Simulation summary

Crystal  System  Theory  Remark  Result
electron-induced dipolar dissociation of gaseous GaCl(NH2)2 into GaCl(NH2)⁺ and NH2⁻  -  CCSD(T)//ωB97X-D3(BJ)  not checked against measurements  minimum energy thermochemically required for the reaction at 0 K 10.57 eV
clean TiO2 anatase (101)  ordered monolayer of the phosphonic acid C11H25O4P (R-PO(OH)2 → RPO3H* + H*, R = 11-hydroxyundecyl, H* on a surface anion), 3.45 molecules per nm², 2 per cell  BEEF-vdW on rev-vdW-DF2 geometries  this kind of calculation missed its lab check; such changes were mostly too negative  work function change upon coating (vacuum level shift, no band bending) -1.57 eV